Simulation summary

Crystal; Case; Theory; Remark; Result
decomposition of adsorbed Hf(NH)Cl to adsorbed HfCl and adsorbed NH on Hf/N-terminated HfN(100); -; harmonic transition-state theory on optB88-vdW//rev-vdW-DF2; the same calculation in rev-vdW-DF2 missed its lab check on barriers; "log₁₀ of the forward rate constant k_f (s⁻¹) at 200 °C -14.5; log₁₀ of the forward rate constant k_f (s⁻¹) at 300 °C -9.8; log₁₀ of the forward rate constant k_f (s⁻¹) at 400 °C -6.5; log₁₀(k_−1/s⁻¹), reverse step, per site with θ = 1 for each reacting adsorbate, T = 300 °C 10.1"
bare hexagonal La2O3(0001); ordered monolayer of the phosphonic acid C6H7O3P (R-PO(OH)2 → RPO3H* + H*, R = phenyl, H* on a surface anion), 4.99 molecules per nm², 2 per cell; r2SCAN+rVV10 on rev-vdW-DF2 geometries; "not checked against measurements; protons moved, so the layer isn't quite the equation's product; includes a rearrangement of the surface"; reaction energy per molecule relative to the uncoated surface and gas-phase molecules (negative = favorable) -3.20 eV
adsorbed Re cluster of size n = 4 on Rh(111); lowest total energy among the structures sampled, no cluster-surface reaction; r2SCAN+rVV10; "this method missed its lab check; the slab's magnetism may be an artefact"; "energy gain per atom on clustering of isolated adatoms (positive if clustering is favourable) 1.05 eV; energy cost of splitting off one atom as an isolated adatom 1.51 eV; energy per atom above the bulk-metal reference 1.71 eV; average binding energy per atom of the supported cluster, free-atom reference (positive = bound) 6.25 eV; ΔE of fission into supported clusters of size 2 and 2 2.38 eV"
hydrogen-doped Zn₂SnO₄ (P₄₁₂₂) (H on 1.56% of O sites, 7.7 × 10²⁰ H atoms per cm³); supercell with periodic neutral dopants, first shell 3 Zn and 1 Sn, lattice vectors of the undoped host (r2SCAN), local symmetry 1, scalar-relativistic (no SOC); LAK on r2SCAN geometries; not checked against measurements; free-electron-to-donor ratio n/N_D 1
CHOH* → COH* + H* on the Si/Ti-terminated C54-TiSi₂(131) surface (lattice parameters a < b < c); -; harmonic transition-state theory on RPBE//rev-vdW-DF2; -; "log₁₀ of the forward rate constant k_f (s⁻¹) at 200 °C 4.5; log₁₀ of the forward rate constant k_f (s⁻¹) at 300 °C 6.0; log₁₀ of the forward rate constant k_f (s⁻¹) at 400 °C 7.0; log₁₀(k_−1/s⁻¹), reverse step, per site with θ = 1 for each reacting adsorbate, T = 300 °C 8.6"
bare NiSi(010), in the setting Pnma, whose b is the shortest axis; "N atom (in C2H6N; bonded to 2 C, and to Si of the surface) of reacted Sn(NMe2)4 (split into C6H18N3Sn (on Ni and Si) and C2H6N (on Si)), coverage 0.44 per nm²"; PBEsol ΔSCF on r2SCAN+rVV10 geometries; "its lab check passed, but had no case like this; the thin slab distorts; the surface is metastable, as it has a lower form; other products may be lower"; N 1s binding energy (referenced to the Fermi level, calibrated to one measured line) 398.40 eV
Br-terminated Si(100)-(2×1) (one Br per dimer atom); "etch step (*Si)2SiBr2 + HF(g) → (*Si)SiBr2F + *SiH (HF breaking the Si-Si back bond; once the site has reacted with 1 Br2), lateral cell size: 1.18 nm²"; rev-vdW-DF2//r2SCAN+rVV10; "not checked against measurements; includes the strain of a crowded layer; one ligand starts as a bridge to another atom"; "E_ads of the reactant (negative if bound) -0.19 eV; E(product) − E(separated reactants) -0.60 eV; product energy relative to the separated reactants at the best site found -1.41 eV"
MoO₂Cl₂* → MoO₂Cl* + Cl* on Mo(110) precovered with 7.1 CO/nm²; periodic surface cell of 1.12 square nanometres; harmonic transition-state theory on RPBE//rev-vdW-DF2; may be too fast, as any rise to the separated fragments isn't counted; log10 of the unblocked reaction probability per gas-surface encounter at 300 °C (no blocking by the layer) 0.0
indium zinc oxide (amorphous, 5 In per 1 Zn); "O atom (bonded to 3 In; 2.99 Å from the defect) at an O vacancy (charge 0; the missing O was bonded to 4 In; nearest metals In at 1.9 Å, In at 2.3 Å, In at 2.5 Å, In at 2.7 Å and Zn at 3.1 Å)"; HSE06 on r2SCAN geometries; "such values missed their lab check; a learned potential made the glass; it may ionize in a larger cell"; ¹⁷O quadrupolar coupling constant C_Q 3.55 MHz
Ni(111) with a terrace I coverage of 1.2 nm⁻²; etch step *NiI + *I → NiI2(g) (the Ni is an adatom, and takes I from the terrace), in-plane supercell area: 0.83 nm2; r2SCAN+rVV10; -; zero-point correction to the activation barrier -0.01 eV
ZnO; vacancy-sulfur pair (VZn–SO), q = 0, point group Cs; r2SCAN; -; "d(S–O) at the defect 1.754 Å; net μ_spin 0 Bohr magnetons"
the gas-phase addition VOCl3 + Si2H6 → V(SiH3O)(SiH3)Cl3; -; transition-state theory with Eckart tunneling on PBE0-D3(BJ)//ωB97X-D3(BJ); "not checked against measurements; may be far slower at low pressure"; "log₁₀[k_∞(100 °C)/(cm³ molec⁻¹ s⁻¹)] -30.7; log₁₀[k_∞(200 °C)/(cm³ molec⁻¹ s⁻¹)] -27.4; log₁₀[k_∞(300 °C)/(cm³ molec⁻¹ s⁻¹)] -25.2; log₁₀[k_∞(400 °C)/(cm³ molec⁻¹ s⁻¹)] -23.6"
OH-terminated α-cristobalite SiO₂(101) with 4.9 single Si-OH groups per nm²; "band of the Si-O stretch of OH bonded to Si (mixed with the bend of OH bonded to Si; motion of the slab's own bonds; the lower in wavenumber of 2 such; 3 modes per cell) at the reacting site before the step O-SiMe3* + [AlMe2(OiPr)]2 → O-Al2Me3(OiPr)2* + SiMe4 (earlier: SiMe3(NMe2) binds at O-H and loses NMe2 as HNMe2), slab model with a cell area of 1.6 nm²"; PBEsol; such values missed their lab check in r2SCAN+rVV10; intensity-weighted mean harmonic frequency 897 cm⁻¹
a Si vacancy near the interface of HfO2 on Si(001); 1.7 Å into the Si from interface 1, the upper (001) face of Si against HfO2, at a site bonded to 4 Si; HSE06; "one site in one model; the defect moves or rebonds away from this site"; "shortest Si-Si distance across the vacancy in charge state -1 2.36 Å; max. Hirshfeld spin per atom (Si, q = -1) 0.18 Bohr magnetons"
In vacancy near the In-terminated InP(001)/Al₂O₃ interface; 6.5 Å into the InP from interface 1, the upper cation-terminated (001) face of InP against Al2O3, at a site bonded to 4 P, Fermi level at the VBM of InP, against tetragonal In; HISS; "one site in one model; the defect moves or rebonds away from this site; a hybrid's energy for a metal is a doubtful reference; not checked against measurements"; "formation energy for a defect charge of 0 4.34 eV; formation energy for a defect charge of -1 5.93 eV"
mono-H-terminated Ge(111), one H per top-layer Ge; etch step (*Ge)GeCl3 + Cl(g) → *Ge• + GeCl4(g) (Cl• breaking the last Ge-Ge back bond), in-plane supercell area: 1.25 nm2; rev-vdW-DF2//r2SCAN+rVV10; "not checked against measurements; its electronic state is in doubt; without the halogen atom's spin-orbit coupling"; "net reaction energy including product desorption, relative to the separated reactants -1.33 eV; energy of the adsorbed products relative to the separated reactants, before desorption -1.62 eV"